First-principles data

According to optB88-vdW//rev-vdW-DF2, the reaction CH3C(CH2)C(CH3)CH3* → dmbd* + H* on Ru(0001) (dmbd: 2,3-dimethylbutadiene) (remark: not checked against measurements) has a ΔE<sub>rxn</sub> (species adsorbed separately) of -0.43 eV. At the HSE06-D3(BJ)//r²SCAN+rVV10 level, the reaction O-H* + MoCl5 → O-MoCl4* + HCl at a full inhibitor layer of (3-aminopropyl)triethoxysilane (bound by APTES + H* → SiC7H18NO2* + C2H6O; 1.4 per nm²), less one molecule per cell, on non-crystalline SiO<sub>2</sub> with 4.1 surface OH groups per square nanometer (1.45 nm² cell) (remark: not checked against measurements; one patch of a glass that a learned potential made; the slab has a lower form) shows a reaction energy before product desorption, relative to the separated reactants of -0.86 eV. According to rev-vdW-DF2, the reaction Ta(N(CH3)2)4(NH)* → Ta(N(CH3)2)3(NH)* + N(CH3)2* on N-terminated ε-TaN(10-11) (remark: this method puts whole depositions too far uphill) has a ΔE<sub>rxn</sub> (species adsorbed separately) of -2.09 eV. According to optB88-vdW//rev-vdW-DF2, the reaction Mo((CH3)3CN)2(CH3NCH2)(N(CH3)2)* → Mo((CH3)3CN)2(N(CH3)2)* + CH3NCH2* on Si-terminated tetragonal MoSi2(112) (remark: this method puts whole depositions too far uphill) has a ΔE<sub>rxn</sub> (species adsorbed separately) of -1.16 eV.